Simulation summary

We ran r2SCAN on V2MoO8 (P1) (ordered, space group P1) (remark: doubtful: a label or description may not fit the structure that was computed) and found that its ΔE relative to the Cmm2 configuration is -11.77 meV per atom.